DFT results

With r²SCAN, we obtain for the scandium indium gallium oxide ScIn2GaO6 (P-6m2, no. 187) a computed smallest direct gap of 2.652 eV.